MS0 predicts that GaAg2CaGe (I4mm) has a theoretical band gap of 0.00 eV.
HSE06 hybrid DFT gives MoK2OF5 (I4mm) a theoretical band gap of 3.32 eV.